{"compound": "loss of one H atom from adsorbed AlH(CH3)Br to the surface, forming Al(CH3)Br* and H*, on Al-terminated Al3Ta(110)", "method": "rev-vdW-DF2", "remark": "this method missed its lab check; the top lies below the separated reactants or products", "reaction barrier measured from the adsorbed reactant [eV]": 0.45, "transition-state level on the energy profile, with the gas-phase reactant as zero [eV]": -1.60}
{"compound": "the reaction EtCpH* → (EtCp)* + H* on Ru(10-15)", "system": "EtCpH: 1-ethylcyclopentadiene", "method": "optB88-vdW//rev-vdW-DF2", "remark": "the same calculation in rev-vdW-DF2 missed its lab check", "reaction barrier measured from the adsorbed reactant [eV]": 0.60, "transition-state level on the energy profile, with the gas-phase reactant as zero [eV]": -2.36}
{"compound": "the reaction CH3NH* → CH3N* + H* on Si-terminated ZrSi2(021) (axes c < a < b)", "method": "optB88-vdW//rev-vdW-DF2", "remark": "the same calculation in rev-vdW-DF2 missed its lab check", "reaction barrier measured from the adsorbed reactant [eV]": 1.26}
{"compound": "reaction Mo((CH3)3CN)(NH2)* → Mo((CH3)3CNH)(NH)* on Mo/N-terminated β-Mo2N(001)", "method": "RPBE//rev-vdW-DF2", "remark": "the program warned about an electronic state; a much lower path may exist", "reaction barrier measured from the adsorbed reactant [eV]": 2.63}
{"compound": "SiH2F* → SiH2* + F* on the Si-terminated tetragonal MoSi2(112) surface", "method": "RPBE//rev-vdW-DF2", "reaction barrier measured from the adsorbed reactant [eV]": 0.90}
{"compound": "the reaction CH3CH2CH* → CH3CH2C* + H* on Rh(111)", "method": "RPBE//rev-vdW-DF2", "reaction barrier measured from the adsorbed reactant [eV]": 0.04}
{"compound": "reaction H2* → 2 H* on Ni/Si-terminated NiSi(111) precovered with 5.2 H per nm²", "system": "1.16 nm² cell", "method": "RPBE//rev-vdW-DF2", "remark": "the layer rearranges into a higher form than its reference, and a lower one may exist; the search may have missed a lower arrangement of the layer; the reactant is unbound in this method, so this means little", "reaction barrier measured from the adsorbed reactant [eV]": 0.61}
{"compound": "surface reaction MoCl5_ad → MoCl4_ad + Cl_ad on Si-terminated Mo3Si(110) in the presence of 5.2 coadsorbed I per nm²", "system": "1.35 nm² cell", "method": "r2SCAN+rVV10//rev-vdW-DF2", "remark": "the same calculation in rev-vdW-DF2 missed its lab check on clean surfaces' barriers; an adsorbed state may be short-lived", "reaction barrier measured from the adsorbed reactant [eV]": 0.44}